Computed values

a-InGaZnO4 (cooling rate 3 K/ps), H atom (neighbours Zn at 1.61 Å (which has 3 O), In at 2.02 Å (4 O); nearest O at 2.59 and 2.65 Å) at an O vacancy holding one H (charge -1; as H on metal; the missing O was bonded to 2 In, 1 Ga and 1 Zn; nearest metals In at 1.3 Å, In at 2.1 Å, Ga at 2.3 Å, Zn at 2.7 Å and Ga at 3.4 Å) | HSE06 on r2SCAN geometries (remark: such values missed their lab check, which had only other elements; a learned potential made the glass; metals trap two of the electrons, and in HSE06 such forms are almost never as stable as charge +1) | ²H QCC (C_Q) 0.064 MHz | asymmetry parameter of the nuclear quadrupole interaction 0.25